Calculated properties

## orthorhombic Pd₂SnTi₂ in #63
r2SCAN results
electrons per atom (filled shells, Sn 5p): 3.0
band centre from the Fermi level (filled shells, Sn 5p): -3.50 eV

## orthorhombic B₄Ni₂Ta in #71
r2SCAN results
electrons per atom (filled shells, Ta 5d): 4.0
band centre from the Fermi level (filled shells, Ta 5d): -4.90 eV
electrons per atom (filled shells, Ni 3d): 8.7
band centre from the Fermi level (filled shells, Ni 3d): -2.81 eV
electrons per atom (filled shells, B 2p): 2.6
band centre from the Fermi level (filled shells, B 2p): -5.89 eV